{"formula": "orthorhombic AlBN2", "sg": "#51", "xc": "rVV10", "lattice parameter a [Å]": 6.955, "b-axis length [Å]": 2.767, "c-axis lattice parameter [Å]": 5.016, "ρ [g/cm³]": 2.265, "average nearest-neighbor distance ⟨d_NN⟩ [Å]": 1.544}
{"formula": "Si5C3Ge2", "sg": "R3m", "case": "+0.5% biaxial strain in the (0001) plane", "xc": "DFT (PBEsol)", "lattice parameter a [Å]": 3.258, "c-axis lattice parameter [Å]": 44.33, "ρ [g/cm³]": 3.933, "average nearest-neighbor distance ⟨d_NN⟩ [Å]": 1.991, "shortest Ge nearest-neighbour distance [Å]": 2.298, "longest Ge bond length in the first coordination shell [Å]": 2.400}
{"formula": "monoclinic ordered Mg0.25Zn0.75S0.25Se0.75", "sg": "#6", "case": "biaxially strained by +1% in the (001) plane", "xc": "r2SCAN meta-GGA", "lattice parameter a [Å]": 8.100, "b-axis length [Å]": 4.047, "c-axis lattice parameter [Å]": 11.16, "ρ [g/cm³]": 4.441, "average nearest-neighbor distance ⟨d_NN⟩ [Å]": 2.431, "shortest S nearest-neighbour distance [Å]": 2.356}
{"formula": "tetragonal ordered ZnS0.4Se0.4Te0.2", "sg": "#119", "case": "+3% axial strain in the [001] direction", "xc": "DFT (PBEsol)", "lattice parameter a [Å]": 3.942, "c-axis lattice parameter [Å]": 28.70, "ρ [g/cm³]": 5.040, "average nearest-neighbor distance ⟨d_NN⟩ [Å]": 2.417, "shortest Se nearest-neighbour distance [Å]": 2.447, "longest Se bond length in the first coordination shell [Å]": 2.449}